First-principles data

1. Sc$_6$AuSb$_2$ [P-62m]: r2SCAN meta-GGA stiffness matrix element C$_{11}$ 140 GPa, stiffness matrix element C$_{12}$ 52.8 GPa, stiffness matrix element C$_{13}$ 56.5 GPa, stiffness matrix element C$_{33}$ 103 GPa, stiffness matrix element C$_{44}$ 49.5 GPa
2. Ca$_3$Pt$_3$Zn [Cmcm]: r2SCAN meta-GGA stiffness matrix element C$_{44}$ 38.9 GPa, stiffness matrix element C$_{55}$ 30.0 GPa, stiffness matrix element C$_{66}$ 36.0 GPa
3. MnFeB$_2$ [P2$_1$/m]: r2SCAN meta-GGA stiffness matrix element C$_{44}$ 213 GPa, stiffness matrix element C$_{55}$ 177 GPa, stiffness matrix element C$_{66}$ 202 GPa, stiffness matrix element C$_{15}$ 2.1 GPa, stiffness matrix element C$_{25}$ 2.0 GPa, stiffness matrix element C$_{35}$ -0.2 GPa
4. Rb$_2$Zn(H$_2$P$_2$O$_7$)$_2$·2H$_2$O [P-1]: r2SCAN meta-GGA stiffness matrix element C$_{24}$ 3.3 GPa, stiffness matrix element C$_{25}$ 3.4 GPa, stiffness matrix element C$_{26}$ -3.8 GPa, stiffness matrix element C$_{34}$ 5.4 GPa, stiffness matrix element C$_{35}$ 5.1 GPa, stiffness matrix element C$_{36}$ 1.7 GPa
5. Zr$_5$CoRu$_4$ [P4/mmm]: r2SCAN meta-GGA stiffness matrix element C$_{11}$ 336 GPa, stiffness matrix element C$_{12}$ 99.7 GPa, stiffness matrix element C$_{13}$ 107 GPa, stiffness matrix element C$_{33}$ 301 GPa, stiffness matrix element C$_{44}$ 69.2 GPa, stiffness matrix element C$_{66}$ 66.6 GPa
6. ScAg$_2$Sn [Pmmn]: r2SCAN meta-GGA stiffness matrix element C$_{44}$ 22.7 GPa, stiffness matrix element C$_{55}$ 32.2 GPa, stiffness matrix element C$_{66}$ 37.8 GPa
7. La$_2$Ag$_4$In$_5$ [Immm]: r2SCAN meta-GGA stiffness matrix element C$_{44}$ 28.8 GPa, stiffness matrix element C$_{55}$ 34.8 GPa, stiffness matrix element C$_{66}$ 10.8 GPa
8. LiB(OH)$_4$ [Pbca]: r2SCAN meta-GGA stiffness matrix element C$_{11}$ 79.9 GPa, stiffness matrix element C$_{12}$ 21.4 GPa, stiffness matrix element C$_{13}$ 36.8 GPa, stiffness matrix element C$_{22}$ 59.8 GPa, stiffness matrix element C$_{23}$ 23.6 GPa, stiffness matrix element C$_{33}$ 75.4 GPa
9. Lu3Os [Pnma]: r2SCAN meta-GGA stiffness matrix element C$_{44}$ 32.8 GPa, stiffness matrix element C$_{55}$ 47.1 GPa, stiffness matrix element C$_{66}$ 46.3 GPa
10. Sc$_5$Zr$_4$Zn [P4/mmm]: r2SCAN meta-GGA stiffness matrix element C$_{11}$ 124 GPa, stiffness matrix element C$_{12}$ 33.5 GPa, stiffness matrix element C$_{13}$ 57.1 GPa, stiffness matrix element C$_{33}$ 105 GPa, stiffness matrix element C$_{44}$ 50.7 GPa, stiffness matrix element C$_{66}$ 32.3 GPa
11. C6H8BaO10S2 [P-1]: r²SCAN+rVV10 stiffness matrix element C$_{45}$ 3.9 GPa, stiffness matrix element C$_{46}$ 1.5 GPa, stiffness matrix element C$_{56}$ 3.4 GPa
12. HfRh$_6$SiP$_3$ [P-6]: r2SCAN meta-GGA stiffness matrix element C$_{11}$ 343 GPa, stiffness matrix element C$_{12}$ 142 GPa, stiffness matrix element C$_{13}$ 158 GPa, stiffness matrix element C$_{33}$ 236 GPa, stiffness matrix element C$_{44}$ 0.8 GPa